{"compound": "GeSi2", "space_group": "P3m1", "system": "+1.2% uniaxial strain along [0001]", "method": "HSEsol", "calculated smallest direct gap [eV]": 1.962}
{"compound": "MgZn₇SSe₇", "space_group": "P3m1", "method": "PBEsol", "formation energy [eV per atom]": -0.74}